Simulation summary

We ran GGA-PBEsol on the potassium scandium thallium chloride K2ScTlCl6 [R3, no. 146] (R3 ordered phase, 80% dissimilar pairs) and found that its enthalpy of formation is -1.9 eV per atom.
We ran MACE-MPA-0 (machine-learned potential) on TiNbCo4 intermetallic [F-43m, no. 216] and found that its enthalpy of formation is -0.2 eV per atom.
We ran GGA-PBEsol on the bismuth indium telluride BiInTe3 [R3m, no. 160] and found that its enthalpy of formation is 0.0 eV per atom.
We ran PET-OMat-S (machine-learned potential) on the hafnium scandium arsenide Hf3ScAs2 [P-4m2, no. 115] and found that its enthalpy of formation is -0.7 eV per atom.
When RuCoAl [Cmcm] is calculated with MACE-MPA-0 (machine-learned potential), the enthalpy of formation is -0.2 eV per atom.
When the magnesium zirconium nitride MgZr3N [Pm-3m, no. 221] is calculated with AM05, the enthalpy of formation is -0.8 eV per atom.
When MoRu5Si4 [P4/mmm] is calculated with GGA-PBEsol, the enthalpy of formation is -0.6 eV per atom.
We ran TM on Zr3PtPdNiAl3 [P-62m] (remark: doubtful: it includes the strain energy of another functional's geometry) and found that its enthalpy of formation is -0.8 eV per atom.